First-principles data

crystal & case & theory & remark & transition-state level on the energy profile, with the gas-phase reactant as zero [eV] \\
\hline
Ru(acac)3* -> Ru(CH$_{3}$C(O)CHC(CH$_{2}$)O)(acac)2* + H* on Ru(10$\bar{1}$5), Al precoverage 5.9 per nm² & 1.69 nm² cell, acac: acetylacetonate & rev-vdW-DF2 & this method missed its lab check on clean surfaces' barriers & -2.80 \\
reaction MoCp2Cl2* → MoCp2Cl* + Cl* on Mo(110) precovered with 9.1 NH per nm² & cell cross-section 1.75 nm^2 & optB88-vdW//rev-vdW-DF2 & the same calculation in rev-vdW-DF2 missed its lab check on clean surfaces' barriers; the layer has a lower arrangement that the search missed; the layer rearranges into a higher form than its reference, and a lower one may exist; any barrier to entering the layer is left out & -1.59 \\